Calculated properties

AlOs in Pm-3m, isolated [100] nanowire with a diameter of 0.48 nm, made, 4 atoms per repeat, as Al2Os2, 300 K, current along the wire by PBEsol + non-self-consistent spin-orbit coupling on rescaled r2SCAN geometries (remark: not checked against measurements) → ballistic conductance 4.33 G₀, area-normalized ballistic conductance 1.87 ×10¹⁵ S/m², bulk-normalized ballistic conductance per area 1.54, CRTA conductivity divided by the bulk value at identical τ 1.03
HfAl₃ in I4/mmm, isolated [100] nanowire with a diameter of 1.05 nm, made, D022 structure, 20 atoms per repeat, as Al15Hf5, 300 K, current along the wire by PBEsol + non-self-consistent spin-orbit coupling on rescaled r2SCAN geometries (remark: not checked against measurements; partly reconstructed from the ideal cut) → ballistic conductance 6.19 G₀, area-normalized ballistic conductance 0.554 ×10¹⁵ S/m², bulk-normalized ballistic conductance per area 1.08, CRTA conductivity divided by the bulk value at identical τ 0.685
tantalum disilicide (TaSi₂) in P6₂22, isolated [0001] nanowire with a diameter of 1 nm, made, 36 atoms per repeat, as Ta12Si24, 300 K, current along the wire by RPBE on rescaled r2SCAN geometries (remark: not checked against measurements; partly reconstructed from the ideal cut) → ballistic conductance 1.82 G₀, area-normalized ballistic conductance 0.175 ×10¹⁵ S/m², bulk-normalized ballistic conductance per area 0.525, CRTA conductivity divided by the bulk value at identical τ 0.165
HfSi2 in Cmcm, free-standing 1.54 nm diameter [001] nanowire, 42 atoms per repeat, as Hf14Si28, 300 K, current along the wire by DFT (r2SCAN) (remark: not checked against measurements; partly reconstructed from the ideal cut) → Sharvin conductance at a Fermi-level offset of -0.2 eV 8.60 G₀, Sharvin conductance at a Fermi-level offset of -0.1 eV 6.88 G₀, Sharvin conductance at a Fermi-level offset of +0.1 eV 5.14 G₀, Sharvin conductance at a Fermi-level offset of +0.2 eV 5.07 G₀
triniobium aluminide (Nb₃Al) in Pm-3n, isolated [111] nanowire with a diameter of 0.45 nm, made, 8 atoms per repeat, as Al2Nb6, 300 K, current along the wire by DFT (r2SCAN) (remark: not checked against measurements; partly reconstructed from the ideal cut; magnetic here, unlike the bulk, perhaps spuriously; functionals differ widely on its moments; another spin state competes; another spin state is nearly tied, and may conduct very differently; gapped, so only thermal carriers conduct and the value is very unsure) → ballistic conductance 0.0200 G₀, area-normalized ballistic conductance 0.0099 ×10¹⁵ S/m², bulk-normalized ballistic conductance per area 0.0097, CRTA conductivity divided by the bulk value at identical τ 0.0046
TaN in Fm-3m, free-standing 0.78 nm diameter [110] nanowire, 14 atoms per repeat, as Ta7N7, 300 K, current along the wire by RPBE on rescaled r2SCAN geometries (remark: not checked against measurements) → ballistic conductance 3.00 G₀, area-normalized ballistic conductance 0.476 ×10¹⁵ S/m², bulk-normalized ballistic conductance per area 0.295, CRTA conductivity divided by the bulk value at identical τ 0.145, G↑/(G↑ + G↓) in the ballistic limit (↑ = majority spin) 50 %
Pd2Al3 in P-3m1, free-standing 0.82 nm diameter [0001] nanowire, 17 atoms per repeat, as Al10Pd7, 300 K, current along the wire by PBEsol + non-self-consistent spin-orbit coupling on rescaled r2SCAN geometries (remark: not checked against measurements) → Sharvin conductance at a Fermi-level offset of -0.2 eV 4.64 G₀, Sharvin conductance at a Fermi-level offset of -0.1 eV 2.67 G₀, Sharvin conductance at a Fermi-level offset of +0.1 eV 5.80 G₀, Sharvin conductance at a Fermi-level offset of +0.2 eV 5.45 G₀
platinum monosilicide (PtSi) in Pnma, isolated [010] nanowire with a diameter of 1.35 nm, made, 34 atoms per repeat, as Pt17Si17, 300 K, current along the wire by PBEsol on rescaled r2SCAN geometries (remark: not checked against measurements) → ballistic conductance 9.12 G₀, area-normalized ballistic conductance 0.502 ×10¹⁵ S/m², bulk-normalized ballistic conductance per area 1.16, CRTA conductivity divided by the bulk value at identical τ 0.742
cobalt disilicide (CoSi₂) in Fm-3m, isolated [100] nanowire with a diameter of 0.6 nm, made, 12 atoms per repeat, as Co4Si8, 300 K, current along the wire by RPBE on rescaled r2SCAN geometries (remark: not checked against measurements; partly reconstructed from the ideal cut) → Sharvin conductance at a Fermi-level offset of +0.1 eV 0.810 G₀
palladium monosilicide (PdSi) in Pnma, isolated [001] nanowire with a diameter of 0.93 nm, made, 28 atoms per repeat, as Pd14Si14, 300 K, current along the wire by RPBE on rescaled r2SCAN geometries (remark: not checked against measurements; partly reconstructed from the ideal cut) → Sharvin conductance at a Fermi-level offset of -0.2 eV 1.87 G₀, Sharvin conductance at a Fermi-level offset of -0.1 eV 1.97 G₀, Sharvin conductance at a Fermi-level offset of +0.1 eV 2.03 G₀, Sharvin conductance at a Fermi-level offset of +0.2 eV 2.62 G₀
cobalt monoaluminide (CoAl) in Pm-3m, isolated [110] nanowire with a diameter of 1.91 nm, made, 102 atoms per repeat, as Al51Co51, 300 K, current along the wire by r2SCAN on rescaled PBEsol geometries (remark: not checked against measurements; the k-mesh may miscount a channel) → ballistic conductance 11.7 G₀, area-normalized ballistic conductance 0.315 ×10¹⁵ S/m², bulk-normalized ballistic conductance per area 0.829, CRTA conductivity divided by the bulk value at identical τ 0.510, G↑/(G↑ + G↓) in the ballistic limit (↑ = majority spin) 52 %
Al₃Pt₂ in P-3m1, isolated [10-10] nanowire with a diameter of 0.65 nm, made, 15 atoms per repeat, as Al9Pt6, 300 K, current along the wire by PBEsol + non-self-consistent spin-orbit coupling on rescaled r2SCAN geometries (remark: not checked against measurements; partly reconstructed from the ideal cut) → Sharvin conductance at a Fermi-level offset of -0.2 eV 2.66 G₀, Sharvin conductance at a Fermi-level offset of -0.1 eV 2.84 G₀, Sharvin conductance at a Fermi-level offset of +0.1 eV 1.20 G₀, Sharvin conductance at a Fermi-level offset of +0.2 eV 1.04 G₀